DFT results

r2SCAN predicts that Cl at the Σ5 (001) twist grain boundary in fcc Cu (substituting for Cu, 1.56 solute atoms per nm²) has a shortest Cl-Cu distance of 2.32 Å, a Bader charge of the Cl solute of -0.60 e and an expansion normal to the boundary, relative to the clean one of 0.09 Å.